monoclinic indium gallium zinc oxide (InGaZnO₄) (space group P2/m), Nᵢ, Ga and Zn ordered in rows, charge +3, C1 symmetry, local vibrational mode: the highest of 3 found about its light atoms, mainly a stretch of O-N / HSE06 at r2SCAN's lattice (remark: its lab check passed, but had no case like this; further local modes may be missing) / wave number within the harmonic approximation 1467 cm⁻¹
Mo(110) with one threefold-site O atom per two top-layer Mo atoms (2×1 periodicity), reacted SiH2I2 (split into SiH2 (on O) and 2 × I (on Mo)), adsorbed at a surface density of 0.89 × 10¹⁴ per cm² / r2SCAN on r2SCAN+rVV10 geometries (remark: other products may be lower) / work function Φ of the adsorbate/substrate system 4.43 eV
dipolar dissociation (DD) channel e⁻ + TaCl₂Br₂ → Cl⁻ + [TaClBr₂]⁺ + e⁻ (gas phase) / r2SCAN-D4//ωB97X-D3(BJ) (remark: not checked against measurements) / thermochemical threshold Eth(0 K) 8.20 eV
an isolated pair of neutral S and Ca atoms, lowest electronic state found, relative to the separate atoms / scalar-relativistic ωB97M-V (remark: not checked against measurements) / interaction potential at an internuclear distance of 0.45 Å 996.8 eV / interaction potential at an internuclear distance of 0.5 Å 749.9 eV / interaction potential at an internuclear distance of 0.6 Å 457.7 eV / interaction potential at an internuclear distance of 0.7 Å 300.9 eV / interaction potential at an internuclear distance of 0.8 Å 199.5 eV / interaction potential at an internuclear distance of 0.9 Å 128.1 eV
gaseous Ni(MeCp)2 / PBE0-D3(BJ) / magnitude of the dipole moment 0.48 D / HOMO energy, E_HOMO -5.03 eV / calculated E_gap (HOMO-LUMO) 4.20 eV / ZPE 584.2 kJ mol⁻¹ / absolute entropy at 298 K (standard state) 483 J/(mol K) / calculated harmonic wavenumber of the strongest IR absorption band 786 cm⁻¹
monoclinic P21/c Hf₀.₅Zr₀.₅O₂ with 6.25% cation-site B doping and 1.56% of O sites vacant for charge compensation, fully relaxed, single Hf₁₅Zr₁₅B₂O₆₃ SQS / LDA (remark: not checked against measurements) / calculated energy gap (counting any defect levels) 3.7 eV
monoclinic HfO2 (space group P21/c), Ru on Hf's site, in its lowest form at each charge / r2SCAN (remark: not checked against measurements) / defect relaxation volume for q = 0 -1.7 Å^3
bare (0001) face of ruthenium, reaction HfCp(NMe2)3 → Hf(C5H5)(NMe2)2* + NMe2* (HfCp(NMe2)3 = (cyclopentadienyl)tris(dimethylamido)hafnium) at a full inhibitor layer of benzenethiol (bound by PhSH → C6H5* + S* + ½ H2; 1.9 per nm²), 1.57 nm² surface unit cell, gas-phase pressure of 10 Pa / transition-state theory on rev-vdW-DF2//r2SCAN+rVV10 (remark: not checked against measurements; from a constrained structure, not a true saddle; the inhibitors move aside, over an unknown barrier; the product can fall back, so it assumes a further step that takes 1 s; with estimated vibrations) / log10 of the net rate per site in s⁻¹ at 150 °C, for this reaction in the absence of competing ones -21.1 / log10 of the net rate per site in s⁻¹ at 250 °C, for this reaction in the absence of competing ones -20.9 / log10 of the net rate per site in s⁻¹ at 350 °C, for this reaction in the absence of competing ones -20.8
interstitial La in a-C:H (36 at.% H), charge state +1, EF at midgap, averaged over the lowest-energy site of each cell / r2SCAN (remark: not checked against measurements; the glass is a bond-switching model; the glass settled further in some cells) / insertion energy relative to bulk La 0.54 eV / incorporation energy relative to an isolated La atom -3.39 eV
substitutional Sb at a site 2.2 Å below the Ti(0001) surface / RPBE on rescaled rev-vdW-DF2 geometries (remark: the same calculation in rev-vdW-DF2 missed its lab check on pure metals; magnetic, but relaxed without spin; reference state: magnetic, but relaxed without spin) / E_seg (vs. equivalent site 4.5 Å deep, negative when this site is preferred) 0.41 eV
the aqueous cleavage of the Si-H bond of Si(OH)3-H by OH⁻, 3 further explicit waters, etchant at 1 mol/L, an alternative to the lowest path found, associative path / ωB97M-V/C-PCM//B3LYP-D4 (remark: this method missed its lab check) / activation free energy at 25 °C (largest rise from the reactants or any earlier minimum) 47.0 kJ mol⁻¹
two-atom system of uncharged La and Hf in free space, lowest electronic state found, head-on collision, vs. center-of-mass energy / scalar-relativistic PBE0 (remark: not checked against measurements) / distance of closest approach at 300 eV 1.000 angstrom / distance of closest approach at 1000 eV 0.749 angstrom / distance of closest approach at 3000 eV 0.554 angstrom